At the PBEsol ΔSCF on r2SCAN+rVV10 geometries level, a C atom (bonded to O and Co; one of 2 alike) of intact adsorbed Co(CO)3(NO) on clean (110)-oriented NiAl surface (1.08 nm⁻² coverage) (remark: not checked against measurements) shows a core-level C 1s binding-energy shift (relative to C bonded to O and Co in gaseous Co(CO)3(NO), after adding the adsorbate-free surface's work function) of -2.64 eV.

At the optB88-vdW//rev-vdW-DF2 level, cyclo[CH2CH2CH2CH2CH] adsorbed on Al-terminated RuAl(100) (remark: the same calculation in rev-vdW-DF2 missed its lab check) shows a formation energy (against CH4(g) and H2(g)) of 3.19 eV.

At the r2SCAN level, an H atom (neighbours Zn at 1.62 Å (which has 3 O), Zn at 1.75 Å (4 O); nearest O at 2.34 and 2.60 Å) at interstitial H (charge -1; as H on metal; nearest metals Zn at 1.6 Å, Zn at 1.8 Å, Ga at 2.6 Å, Zn at 2.7 Å and In at 3.2 Å) in amorphous InGaZnO<sub>4</sub> (remark: such values missed their lab check, which had only other elements; a learned potential made the glass; usually not the lowest form at this charge) shows a quadrupole coupling C_Q of ²H of 0.065 MHz and a field-gradient asymmetry η of 0.36.

According to PBEsol, Th3P4-type La<sub>3</sub>Te<sub>4</sub> (structure optimized with r2SCAN) (remark: without dispersion, so weakly bound layers or chains may lie too far apart) has a mean Fermi velocity of 2.27 ×10⁵ m/s.

At the LAK on r2SCAN geometries level, 3C-SiC (F-43m) with P on 3.12% of the C sites (1.5×10²¹ cm⁻³) (periodic array of neutral dopants, at the undoped r2SCAN lattice, no spin-orbit coupling) (remark: the same calculation in HSE06 missed its lab check) shows a Fermi level above the valence band edge of 2.565 eV, an optical effective mass of the electrons of 0.376 m_e and a unscreened plasma energy of 2.35 eV.

According to CCSD(T)//ωB97X-D3(BJ), dissociative electron attachment to gas-phase HfCl<sub>3</sub>Br yielding HfCl<sub>3</sub>⁻ + Br (remark: not checked against measurements) has a thermochemical threshold energy at 0 K of 3.06 eV.

According to r2SCAN ΔSCF on r2SCAN+rVV10 geometries, a surface Co atom (bonded to 7 Si, and to Al of the adsorbate; 0.6 Å below the adsorbate-free surface's top heavy atom) beside intact adsorbed AlCl3 on clean CoSi<sub>2</sub>(111) with the surface stacking sequence Si/Co/Si (0.91 nm⁻² coverage) (remark: its lab check passed, but had no case like this) has a core-level Co 2p3/2 binding-energy shift (relative to the substrate's own line) of 0.20 eV, an initial-state part of the Co 2p3/2 shift (relative to the substrate's own line) of 0.24 eV and a final-state (screening) part of the Co 2p3/2 shift (relative to the substrate's own line) of -0.04 eV.

At the r2SCAN ΔSCF on r2SCAN+rVV10 geometries level, a C atom (in C9H24NO3Si, which has no bond to the surface; bonded to 2 H, O and C; 3.9 Å above the adsorbate-free surface's top heavy atom) of reacted (3-aminopropyl)triethoxysilane (turned into C9H24NO3Si (with H from the slab, with no bond to the surface)) on Ru(0001) fully covered with fcc-site H (0.63 nm⁻² coverage) (remark: not checked against measurements; other products may be lower) shows an initial-state part of the C 1s shift (relative to C bonded to 2 H, O and C in gaseous APTES, after adding the adsorbate-free surface's work function) of 1.15 eV.